Compound; Symmetry; System; Theory; Volume [Å³/atom]
MoCu3; Fm-3m; -; DFT-r2SCAN; 12.6
orthorhombic GaTiN; Cmce; -; DFT-r2SCAN; 12.6
Bi3InTe6; P21/c; no spin; r2SCAN+rVV10; 35.5
Zr12Co4C11N; Pmmm; -; DFT-PBEsol; 12.7